First-principles data

formula & symmetry & theory & number of electrons in occupied 4d states per Pd atom & barycentre of the filled part of the Pd 4d band referenced to the Fermi energy [eV] & number of electrons in occupied 5d states per Au atom & barycentre of the filled part of the Au 5d band referenced to the Fermi energy [eV] \\
\hline
Ca$_{8}$Pd$_{2}$Au & Cm & r²SCAN & 9.7 & -3.04 & 9.9 & -4.85 \\